ordered Sn$_{0.75}$Si$_{0.25}$O$_{2}$ (R-3) (+1% [11-20] uniaxial strain) was studied in DFT (PBE), where its elastic strain energy equals 0.875 meV/atom and its σ$_{uniaxial}$ (tensile > 0) equals 2.884 GPa.
Within HSE06@PBE, Rb3Au3Sb2 (R-3m) (-2.25% uniaxial strain along [0001]) is found to have a calculated bandgap of 1.60 eV.
Within AM05, iron monosilicide (Fm-3m) (remark: not the ground state; doubtful: it includes the strain energy of another functional's geometry) is found to have a total energy with respect to the P213 structure of 893.5 meV/atom.
Within HSEsol, TeSe$_{5}$ (P1) (remark: doubtful: it includes the strain energy of another functional's geometry) is found to have a relative energy vs. the C2 ordering with 33% heteroatomic pairs of -5.854 meV/atom.
K2MoCl3Br3 (R3m) (-1.5% uniaxial strain along [0001]) was studied in DFT (PBE), where its density of states N(E) averaged over approximately E$_{F}$ ± 0.2 eV equals 0.614 states/eV per atom, its spin polarization around the Fermi energy equals 100 %, its largest atomic spin magnetic moment equals 1.630 μ_B, its elastic strain energy equals 0.545 meV/atom and its σ$_{uniaxial}$ (tensile > 0) equals -0.277 GPa.
B31 nickel monosilicide (under 20 GPa) was studied in DFT (r2SCAN), where its lowest q = 0 optical phonon frequency ν$_{opt}$ (minus sign if imaginary) equals 182.7 1/cm.
MgCdZnS$_{3}$ (P3m1) ((0001) biaxial strain, ε = +2.4%) was studied in HSE06@PBE, where its calculated bandgap equals 2.51 eV.
ScCdInO$_{4}$ (R3m) was studied in MACE-MPA-0+D3(BJ) (machine-learned potential), where its bulk modulus B equals 134 GPa.
strontium diazenide (I4/mmm) (at the lattice parameters of CaN$_{2}$) was studied in DFT (r2SCAN), where its density of states N(E) averaged over approximately E$_{F}$ ± 0.2 eV equals 0.428 states/eV per atom and its average band velocity magnitude at E$_{F}$ equals 6.024 10⁵ m/s.
CsCl-type TiRu ((110) biaxial strain, ε = +1.6%) was studied in DFT (PBEsol) (remark: without LO-TO splitting), where its maximum zone-center phonon frequency (no LO-TO splitting) equals 228 1/cm.
theta-CuGa2 (P4/mmm) was studied in DFT (PBEsol), where its lowest q = 0 optical phonon frequency ν$_{opt}$ (minus sign if imaginary) equals 73.16 1/cm.
NbMoS4 (Pm) was studied in r²SCAN+rVV10, where its density of states N(E) averaged over approximately E$_{F}$ ± 0.2 eV equals 0.441 states/eV per atom.